OH-terminated amorphous Al2O3 (7.2 OH nm⁻²), surface Al atom (bonded to 3 O, and to O of the adsorbate; 1.5 Å below the adsorbate-free surface's top heavy atom) beside intact adsorbed Ti(OiPr)4, θ = 0.45 nm⁻²
functional: PBEsol ΔSCF on r2SCAN+rVV10 geometries
remark: its lab check passed, but had no case like this; one small patch, and a learned potential made the glass; the surface is metastable, as it has a lower form; its calibration, in a metal, may not carry over; a bond of the surface opens
Al 2p3/2 core-level binding energy (CLBE, from the surface's pre-adsorption vacuum level, aligned to one measured peak): 79.31 eV